Calculations on B3 AlAs with DFT (PBE) yield a ΔH_f of -0.49 eV per atom. Experimentally, AlAs (F-43m) has a formation enthalpy of -116.3 kJ/mol (cubic, 298 K).
With HSE06 hybrid DFT, we obtain for monoclinic SiB₂O₅ (C2, monoclinic) a ΔH_f of -2.63 eV per atom.